m-HfO$_2$, ($\mathrm{Sc_{Hf}}$–$\mathrm{Y_{Hf}}$) defect complex, global-minimum configuration found for each charge state
functional: HSE
remark: the pair may not be bound; its two charges lie on unlike sites or axes; not checked against measurements
ε(0/-2) − E$_{VBM}$ at ΔV/V = -1.5% (hydrostatic): 1.187 eV
ε(0/-2) − E$_{VBM}$ at ΔV/V = +1.5% (hydrostatic): 1.176 eV
(0/-2) charge transition level above the VBM at -2% biaxial strain in the (001) plane: 1.291 eV
(0/-2) charge transition level above the VBM at +2% biaxial strain in the (001) plane: 1.136 eV
Fermi level above E$_V$ at which the stable charge state changes between 0 and -2, at -1% strain under uniaxial stress along [100]: 1.204 eV
Fermi level above E$_V$ at which the stable charge state changes between 0 and -2, at +1% strain under uniaxial stress along [100]: 1.153 eV

zinc-blende ZnS in F-43m, Ir on Zn's site
functional: r²SCAN
d$_{NN}$(Ir–S) at q = +2: 2.28 Å
off-centre displacement of the Ir atom at charge +2: 0.05 Å
d$_{NN}$(Ir–S) at q = 0: 2.38 Å
off-centre displacement of the Ir atom at charge 0: 0.02 Å
d$_{NN}$(Ir–S) at q = -1: 2.33 Å
off-centre displacement of the Ir atom at charge -1: 0.35 Å

SiCl$_3$I/NiSi(010) (Ni/Si-terminated, axis convention b < a < c)
functional: rev-vdW-DF2
shortest I-Ni distance (adsorbate I, surface Ni): 2.71 Å
maximum Cl-Si bond length within the adsorbate: 2.05 Å
Si–I bond length in the adsorbate: 2.50 Å

wurtzite GaN in P63mc, interstitial Al, charge +1, no free-carrier scattering, 1e20 defects/cm³, averaged over directions
functional: HSE06 (partly with r2SCAN force constants) + T-matrix and Boltzmann transport
remark: the same calculation in r2SCAN missed its lab check on dopants that give free carriers; the defect's scattering is probably a little low; rough, as an atom is too loosely held to be harmonic
relative decrease in lattice thermal conductivity κ$_L$ at room temperature: 64 %
excess thermal resistivity at room temperature: 7.3 m K/kW

initially bare tetragonal SrTiO3(001), SrO-ended, after replacing 2.5 O per nm² by 2 Br each, 1.21 nm² cell
functional: r2SCAN+rVV10
remark: a rebuilt layer, which a real surface needn't reach
average Bader charge, before surface modification, on surface Sr atoms that receive 2 added Br: 1.61 e
post-modification mean Bader charge of surface Sr bound to 2 added Br: 1.60 e
mean Sr–O back-bond length before modification, for back bonds that stay intact, surface Sr bonded to 2 of the added Br: 2.662 Å
mean Sr–O back-bond length after modification, intact back bonds of surface Sr bonded to 2 added Br: 2.662 Å

bare Pd(111), ordered monolayer of the phosphonic acid C10H6F17O3P (R-PO(OH)2 → RPO3H* + ½ H2, R = 1H,1H,2H,2H-perfluorodecyl), 3.81 molecules per nm², 1 per cell
functional: optB88-vdW on rev-vdW-DF2 geometries
remark: not checked against measurements; r2SCAN+rVV10's magnetism here may be an artefact; noisy by about 0.05 eV
work function of the bare surface: 5.58 eV

alpha-Al2O3 in R-3c, Ga on Al's site next to interstitial H, net spin 1 μB at charge 0 and 0 μB at charge -1
functional: HSE06 + one-dimensional multiphonon theory
remark: one charge is never the lowest (negative U); such values missed their lab check badly, and real capture can be far faster
direct MPE electron capture cross section at room temperature (initial charge 0): 6.6e-16 cm²
direct MPE electron capture cross section at 150 K (initial charge 0): 3.9e-16 cm²
direct MPE electron capture cross section at 450 K (initial charge 0): 1.3e-15 cm²
nonradiative electron capture coefficient at room temperature, direct multiphonon emission, for a center initially in charge state 0: 1.3e-08 cm³/s
E$_a$ of the electron capture cross section around 300 K, defect initially in charge state 0: 0.04 eV

gallium arsenide GaAs, ($\mathrm{Sn_{Ga}}$–$\mathrm{Vac_{Ga}}$) defect complex, overall spin moment 1 μB when the defect charge is -1, 0 μB when it is -2
functional: HSE
mass-weighted atomic displacement between the relaxed -1 and -2 charge states: 3.08 amu^½ Å
largest atomic displacement between the -1 and -2 charge states: 0.21 Å

low-cristobalite SiO$_2$(101) carrying 4.9 single (Q³) SiOH groups per 100 Å², reaction O-AlH2(NMe3)* + NH3 → O-AlH(NH2)(NMe3)* + H2 (co-reactant's ligand exchange; following O-H* + AlH3(NMe3) → O-AlH2(NMe3)* + H2; the grafted Al is bonded to one O of the surface), 1.63 nm² surface cell
functional: r2SCAN+rVV10
E$_{HOMO}$ (slab, vs. vacuum, before reaction): -6.73 eV
slab LUMO energy relative to vacuum before the reaction step: -0.96 eV
change in the slab's outward dipole per supercell on going from the initial surface to the saddle point: 0.25 e Å

cubic Sc$_2$O$_3$, $\mathrm{Al_{Sc}}$ center, Sc site, CN = 6 (O), d$_{avg}$ = 2.12 Å, M = 0 μB (q = 0), 1 μB (q = -1)
functional: HISS
remark: this method missed its lab check
(0/−) thermodynamic transition level above the valence band edge: 6.36 eV
(0/−) thermodynamic transition level below the conduction band edge: 0.29 eV

the reaction Al(acac)(CH3)* → Al(acac)* + CH3* on Al-terminated NiAl(100), acac: acetylacetonate
functional: harmonic transition-state theory on r2SCAN+rVV10//rev-vdW-DF2
remark: the same calculation in rev-vdW-DF2 missed its lab check on barriers
log10 of the rate constant of the forward reaction in s⁻¹ at 200 °C: -2.2
log10 of the rate constant of the forward reaction in s⁻¹ at 300 °C: 0.5
log10 of the rate constant of the forward reaction in s⁻¹ at 400 °C: 2.4
300 °C reverse rate constant per site at unit coverages, log10(k/s⁻¹): 5.5

(100)-oriented Si$_{0.5}$Ge$_{0.5}$ with a 2×1 surface whose dimer atoms each carry one Cl, etch step (*Ge)(*Si)(*SiCl)GeCl + H(g) → (*Si)(*SiCl)GeHCl + *Ge• (H• breaking the Ge-Ge back bond), at a site with one Ge that starts bonded to Cl at 2.16, Si at 2.40, Si at 2.47 and Ge at 2.44 Å, whose 2.44 Å bond breaks, 1.22 nm² cell
functional: HSE06-D3(BJ)//r2SCAN+rVV10
remark: its k-points omit Γ, so the gap may be too wide; one random arrangement of the alloy
calculated HOMO–LUMO gap of the thin slab before the step, including surface states: 1.89 eV
HOMO level of the slab before the etch step (E$_{vac}$ = 0): -6.61 eV
lowest unoccupied level of the slab relative to the vacuum level before reaction: -4.72 eV
calculated bandgap of the thin slab with surface states in the adsorbed-product configuration: 0.93 eV

ordered Hf$_{0.5}$Zr$_{0.5}$O$_2$ in Pc, ($\mathrm{Al_{Zr}}$–$\mathrm{W_{Hf}}$) defect complex, polar orthorhombic phase, Hf and Zr in alternate (001) planes, charge +2, spin 1/2, about C1 symmetry, nucleus: W with 7 O at 1.83 to 2.20 Å, part of the defect, 3.27 Å from the atom with the most spin
functional: HSE
remark: transition-metal guests' couplings missed their lab check; the isotropic part lacks core polarization; in a test radical the isotropic part was over 25% off the all-electron value
axial hyperfine parameter b for ¹⁸³W (with A∥ = a + 2b): 0.19 MHz

amorphous gallium zinc oxide with an atomic Ga:Zn ratio of 2:1, O atom (bonded to 1 Ga and 2 Zn; to 1 Ga and 3 Zn without the defect; 2.84 Å from the defect) at an O vacancy holding one H (charge +1; as H on metal; the missing O was bonded to 2 Ga and 1 Zn; nearest metals Zn at 1.7 Å, Ga at 1.8 Å, Ga at 3.1 Å, Ga at 3.3 Å and Ga at 3.3 Å)
functional: LAK on r2SCAN geometries
remark: such values missed their lab check; a learned potential made the glass
C_Q(¹⁷O): 3.98 MHz

Nb$_2$O$_5$ in the amorphous state, reaction Nb-O + CH3OH → Nb-OCH3 + H-O of one molecule with one Nb-O bond, single reaction site picked for a low TS: breaking bond 2.05 Å, first shell of attacked Nb 6 O, first shell of leaving O 2 Nb, angle at leaving atom 135°
functional: r2SCAN+rVV10
remark: this method missed its lab check on reaction energies; a learned potential made the glass; the search is unsure in glasses with a metal; the attacked bond doesn't fully break
Gibbs energy of reaction Δ$_r$G (25 °C, all partial pressures 1 bar): 0.41 eV
Gibbs energy of reaction Δ$_r$G (400 °C, all partial pressures 1 bar): 1.11 eV
Gibbs energy of reaction Δ$_r$G (900 °C, all partial pressures 1 bar): 1.98 eV

clean Co(0001), Se atom (bonded to 3 Co of the surface) of reacted H2Se (split into Se (on Co) and 2 × H (on Co)), coverage = 1.19/nm2
functional: PBEsol ΔSCF on r2SCAN+rVV10 geometries
remark: not checked against measurements; other products may be lower
E$_B$(Se 3d5/2) + Φ(adsorbate-free surface) − E$_B$(Se 3d5/2 of Se bonded to 2 H in gas-phase H$_2$Se): -3.69 eV

amorphous In-Ga oxide (In:Ga = 1:1), O atom (of a hydroxyl; neighbours In at 2.18 Å (which has 4 O), In at 2.24 Å (6 O), Ga at 2.24 Å (5 O); H at 0.976 Å; 0.98 Å from the defect) at interstitial H (charge -1; as a hydroxyl; nearest metals In at 2.4 Å, Ga at 2.6 Å, In at 2.8 Å, Ga at 3.1 Å and Ga at 3.3 Å)
functional: r²SCAN
remark: not checked against measurements; a learned potential made the glass; metals trap two of the electrons, and in HSE06 such forms are almost never as stable as charge +1; without the cell's charged background, about 0.2 eV higher per unit of positive charge; with the core hole its sign may differ
initial-state O 1s core-level binding energy shift relative to the O average in the defect-free film: 0.81 eV
initial-state chemical shift of the O 1s XPS binding energy from the same atom's defect-free value: 1.61 eV

gaseous MoCp(OH), name: (cyclopentadienyl)(hydroxo)molybdenum
functional: G0W0@ωB97X-D3(BJ)//ωB97X-D3(BJ)
remark: not checked against measurements
binding energy of the occupied level numbered 1 from the HOMO, degenerate sets counted once: 6.0 eV
binding energy of the occupied level numbered 2 from the HOMO, degenerate sets counted once: 6.8 eV
binding energy of the occupied level numbered 3 from the HOMO, degenerate sets counted once: 6.9 eV
binding energy of the occupied level numbered 4 from the HOMO, degenerate sets counted once: 7.2 eV
binding energy of the occupied level numbered 5 from the HOMO, degenerate sets counted once: 9.5 eV
binding energy of the occupied level numbered 6 from the HOMO, degenerate sets counted once: 11.7 eV

gas-phase dissociative ionization e⁻ + GeH2(NMe2)2 → GeH(NMe2)2 + H⁺ + 2 e⁻
functional: CCSD(T)//ωB97X-D3(BJ)
remark: not checked against measurements
thermodynamic threshold (T = 0 K): 17.07 eV

Si vacancy near the HfSiO$_4$/Si(001) interface, Si region, 1.8 Å from its upper (001) boundary with HfSiO$_4$ (interface no. 1), 4 Si in the site's first coordination shell
functional: r²SCAN
remark: one site in one model; one charge is only metastable; a nearby site is lower; a lower state of another sort isn't counted; the defect moves or rebonds away from this site; the same calculation in HSE06 missed its lab check
Fermi energy relative to the Si VBM at which charge states +2 and +1 are equally stable: -0.19 eV

amorphous Si2N2O with 1.7 NH2, 3.4 OH and 3.4 NH per nm², etch step (*N)(*O)2Si(NH2) + HF(g) → (*N)(*O)2SiF + NH3(g) (HF replacing NH2), at the Si that starts bonded to O at 1.63, O at 1.64, N at 1.71 and N at 1.72 Å, whose 1.71 Å bond breaks, 1.18 nm² cell
functional: r2SCAN+rVV10
remark: one patch of a glass that a learned potential made; one site of one small amorphous model; the surface is metastable, as it has a lower form
zero-point vibrational energy (ZPVE) correction to the barrier height from the adsorbed state: 0.05 eV
ΔE$_{ZPE}$ of the transition state vs. separated reactants: 0.14 eV
zero-point energy term in the adsorption energy of the pre-reaction complex: 0.09 eV

amorphous indium gallium oxide with an atomic In:Ga ratio of 1:5, O atom (bonded to 1 In and 1 Ga; to 1 In and 2 Ga without the defect; 2.45 Å from the defect) at an O vacancy with two H 4.2 and 7.2 Å away (charge +2; as one H on metal and a hydroxyl; the missing O was bonded to 3 Ga; the metals nearest to the vacant site are Ga at 1.9 Å, Ga at 2.2 Å, Ga at 2.3 Å, Ga at 3.0 Å and Ga at 3.0 Å)
functional: r²SCAN
remark: such values missed their lab check; a learned potential made the glass
C_Q(¹⁷O): 5.51 MHz
η (EFG): 0.34

amorphous indium zinc oxide with an atomic In:Zn ratio of 1:1, In atom (bonded to 5 O at 2.08 to 2.19 Å), melt-quench model no. 5, without defects
functional: r²SCAN
remark: such values missed their lab check, which had only other elements; a learned potential made the glass
¹¹⁵In quadrupolar coupling constant C_Q: 177 MHz
η (EFG): 0.88

short-circuited ZrB$_2$(0001)/Al$_{0.75}$Y$_{0.25}$N(0001)/ZrB$_2$(0001) capacitor with a wurtzite film and B-terminated electrodes, 8 cation layers, ordered alloy with the minority cation in zigzag chains, AlB$_2$-structure ZrB$_2$ electrodes strained to the film's in-plane lattice, abrupt interfaces, single domain, layer 1 at the interface the polarization points away from
functional: r2SCAN+rVV10
remark: not checked against measurements; the electrode is strained by up to 5.6%
avg. cation Bader charge, cation plane no. 7: 2.28 e
avg. cation Bader charge, cation plane no. 8: 2.23 e

gaseous ZnMe(SH), name: methyl(sulfanyl)zinc
functional: G0W0@ωB97X-D3(BJ)//ωB97X-D3(BJ)
remark: not checked against measurements
binding energy of the occupied level numbered 8 from the HOMO, degenerate sets counted once: 22.0 eV
binding energy of the occupied level numbered 9 from the HOMO, degenerate sets counted once: 22.1 eV

bare AlN(10-10), band of the antisymmetric Al-N stretch of N bonded to three Al and Si (mixed with the skeletal bend at Al bonded to four N; the higher in wavenumber of 2 such; 2 modes per cell) at the reacting site after the step SiMe3(NMe2) → SiMe3* + NMe2*, 0.9 nm² cell
functional: r2SCAN+rVV10
remark: the product may have lower forms
intensity-weighted mean harmonic frequency: 652 cm-1
harmonic vibrational frequency upon H-to-D isotopic substitution: 577 cm-1

a-InGaZnO (In:Ga:Zn = 3:1:1), Zn atom (bonded to 5 O; to 4 O without the defect; 3.70 Å from the defect) at an O vacancy holding one H (charge -1; as H on metal; the missing O was bonded to 3 In and 1 Ga; nearest metals Ga at 1.6 Å, In at 1.8 Å, In at 2.3 Å, In at 2.7 Å and In at 3.4 Å)
functional: r²SCAN
remark: such values missed their lab check; a learned potential made the glass; metals trap two of the electrons, and in HSE06 such forms are almost never as stable as charge +1
⁶⁷Zn quadrupole coupling constant (C_Q): 31.4 MHz
η (EFG): 0.56

α-Ga$_2$O$_3$ (R-3c) with a 3.12% Ti fraction on the Ga sublattice (1.3×10²¹ cm⁻³), periodic neutral dopants, r2SCAN lattice of the undoped material, dopant site symmetry 1, SOC not included
functional: r²SCAN
remark: the same calculation in HSE06 missed its lab check; another form is close in energy, and other methods may prefer it; dopant states pin the Fermi level, so the carrier count is an estimate
free-carrier optical mass for light polarised along c (rigid-band host, equal electron concentration): 0.277 m_0
optical effective mass for E ⊥ c (pure host, rigid bands, equal electron count): 0.268 m_0

4H-SiC, $\mathrm{Ag_{Si}}$ center, 4H polytype, charge 0, spin 3/2, on the hexagonal site of Si, about C3v symmetry, nucleus: C with 4 Si at 1.88 Å, 4.77 Å from the atom with the most spin, mean of 6 alike
functional: PBEsol on HSE06 geometries
¹³C Fermi contact term a: 3.70 MHz
b(¹³C) (where A∥ = a + 2b): 1.28 MHz
spin-up minus spin-down electron count in the atom's Voronoi cell: 0.036 electrons

HCO coadsorbed with acac on Ru(0001) (acac preadsorbed at 2.5 nm⁻²), 1.59 nm² cell, acac: acetylacetonate
functional: RPBE//rev-vdW-DF2
remark: the same calculation in rev-vdW-DF2 missed its lab check on clean surfaces; an adsorbed state may be short-lived; the clean surface's cell may differ in width
change in E$_{ads}$ with respect to the pristine surface (positive = less strongly bound): 0.18 eV

C$_2$H$_5$(ads) → C$_2$H$_4$(ads) + H(ads) on Al-terminated D023-ZrAl$_3$(110)
functional: rev-vdW-DF2
C–H distance in the transition state, breaking bond: 1.65 Å
abs(ν$_{imag}$) at the TS, rigid slab: 735 cm-1
net adsorbate charge at the transition state from Bader analysis: -0.80 e
ZPE(TS) − ZPE(reactant state): -0.17 eV

an O vacancy near the interface of HfO2 on GaAs(110), 0.8 Å into the amorphous HfO2 from interface 1, the upper (110) face of GaAs against HfO2, at a site bonded to 1 Ga + 2 Hf
functional: r²SCAN
remark: one site in one model; shallow levels aren't counted
stable charge state at the VBM of GaAs: 0.00 e
q (E$_F$ at GaAs CBM): -2 e